Computed values

(101) face of α-cristobalite (SiO₂) bearing 4.9 single silanols (≡Si–OH) per square nanometre, reaction O-WF5* + AcOH → O-WF4(OAc)* + HF (co-reactant's ligand exchange; following O-H* + WF6 → O-WF5* + HF; the grafted W is bonded to one O of the surface), 1.63 nm² cell; transition-state theory on rev-vdW-DF2//r²SCAN+rVV10 (remark: r2SCAN+rVV10 missed its lab check on barriers; a lower path may exist; the products lie above the transition state); log10 of the rate of crossing the barrier in s⁻¹ (from the gas at 1 Torr, per free site, 100 °C): -3.3; log10 of the rate of crossing the barrier in s⁻¹ (from the gas at 1 Torr, per free site, 200 °C): -2.8; log10 of the rate of crossing the barrier in s⁻¹ (from the gas at 1 Torr, per free site, 300 °C): -2.4; log10 of the rate of crossing the barrier in s⁻¹ (from the gas at 1 Torr, per free site, 400 °C): -2.1; log10 of the rate constant of crossing the barrier in s⁻¹ (from the adsorbed state, 100 °C): -2.4; log10 of the rate constant of crossing the barrier in s⁻¹ (from the adsorbed state, 200 °C): 0.5